DFT results

RhNi3Ge4 (Pm), neutral Ge vacancy (site 1 of 4), 32-atom cell, from the pure elements
functional: r2SCAN meta-GGA
formation energy: 2.34 eV

IrCo3Ni4 (C2/m), neutral Co on the Ir site (Co_Ir), 32-atom cell, from the pure elements
functional: DFT (PBEsol)
formation energy: -0.25 eV